## CHNH on the mixed hafnium/nitrogen-terminated HfN (100) surface
optB88-vdW//rev-vdW-DF2 results
remark: the same calculation in rev-vdW-DF2 missed its lab check; the program warned about an electronic state
energy of formation from CH₄(g), NH₃(g) and H₂(g): 0.74 eV

## Ta 6-atom cluster on α-cristobalite SiO₂(101) with 4.9 F per square nanometre, lowest-energy isomer identified, without surface reaction
r²SCAN+rVV10 results
remark: this method missed its lab check; rests on an intact structure that is metastable against reacting with the surface
energy gain per atom on clustering of isolated adatoms (positive if clustering is favourable): 4.92 eV
ΔE per atom relative to bulk metal: 3.16 eV
binding energy per atom relative to free atoms (positive = bound): 5.14 eV
splitting energy into 4-atom + 2-atom adsorbed clusters: 6.81 eV
splitting energy into 3-atom + 3-atom adsorbed clusters: 7.16 eV

## amorphous InGaZnO₄ with a low mass density of 5.24 g cm⁻³, Ga atom (bonded to 4 O; 3.31 Å from the defect) at an O vacancy holding one H (charge +1; as H on metal; the missing O was bonded to 2 Ga and 1 Zn; nearest metals Ga at 1.8 Å, Ga at 1.9 Å, Zn at 2.6 Å, Zn at 3.0 Å and Zn at 3.2 Å)
r²SCAN results
remark: not checked against measurements; a learned potential made the glass; without the cell's charged background, about 0.2 eV higher per unit of positive charge; with the core hole its sign may differ
Ga 1s binding energy shift without final-state effects, relative to the Ga average in the defect-free film: -0.81 eV
initial-state ΔBE(Ga 1s) vs. the same atom without the defect: -0.01 eV

## gas-phase reaction AlEt3(AsH3) → AlEt3 + AsH3
a collision-limit estimate on ωB97M(2)//PBE0-D3(BJ) results
remark: not checked against measurements; at the collision or kT/h limit
upper-limit estimate of log10(k∞ / s⁻¹) at T = 200 °C: 13.0

## 9R Li [R-3m]
r²SCAN results
remark: not checked against measurements
ħ²ω_p² (Drude, E ∥ a): 44.9 eV²
ħ²ω_p² (Drude, E ∥ c): 47.3 eV²

## planar-constrained layered hexagonal phase of GaN with scandium occupying entire c-axis columns at a cation fraction of 25%, no external stress, supercell composition Ga₃₆Sc₁₂N₄₈
LDA results
remark: the same calculation in HSE06 missed its lab check
calculated band gap (counting any defect levels): 1.7 eV

## wz-Al₀.₇₅Sc₀.₂₅N:Zn,Zr with 4.17% Zn and 4.17% Zr as percentages of all cation sites, σ = 0, monodomain, single SQS configuration, Al₃₂Sc₁₂Zr₂Zn₂N₄₈
LDA results
remark: not checked against measurements
e33: 2.68 C/m2
e31: -0.79 C/m2
e15: -0.31 C/m2
e31,f piezoelectric coefficient of a substrate-clamped film: -2.57 C/m2

## wurtzite GaN doped with 16.7% In on the cation sites, (0001) film, -2% biaxial strain, one Ga₄₀In₈N₄₈ SQS, single-domain
GGA-PBEsol results
remark: not checked against measurements
elastic constant C11: 342 GPa
elastic constant C12: 151 GPa
elastic constant C13: 103 GPa
elastic constant C33: 384 GPa
elastic constant C44: 78 GPa

## gas-phase electron-impact dissociative ionization e + AsO₂ → AsO⁺ + O + 2e
B2GP-PLYP-D3(BJ)//ωB97X-D3(BJ) results
remark: not checked against measurements
thermodynamic threshold (T = 0 K): 11.83 eV

## e + FeCl₂(CO)₄ → CO + FeCl₂(CO)₃+ + 2e (dissociative ionization, gas phase)
B2GP-PLYP-D3(BJ)//ωB97X-D3(BJ) results
remark: not checked against measurements; a ground state's spin is unsure
thermodynamic threshold (T = 0 K): 9.52 eV

## HZO [Pc], Ga-vacancy pair (Ga_{Hf}–Va_{O}), chemically ordered alloy, most stable configuration at every charge state
r²SCAN results
remark: not checked against measurements
V_rel (q = +1, EF = VBM): -3.0 Å^3
relaxation volume (charge state +1, electron reservoir at the CBM): -0.9 Å^3
sensitivity of the defect formation energy to biaxial tensile strain in the (001) plane, charge state +1, electron chemical potential at the VBM: 87 meV/%
strain derivative of the defect formation energy under uniaxial tension along [100], charge state +1, Fermi level at the VBM: 21 meV/%

## α-Al₂O₃(0001) hydroxylated to 15.3 bridge-bonded OH per nm², ordered monolayer of the aminosilane C10H17NSi (O-H* + R-SiMe2(NMe2) → O-SiMe2R* + HNMe2, R = phenyl)
BEEF-vdW on rev-vdW-DF2 geometries results
remark: this kind of calculation missed its lab check; at one density or more, includes a rearrangement of the surface
coverage Γ of lowest E per molecule (tested at 2.04, 2.56 and 3.41): 2.04 molecules/nm²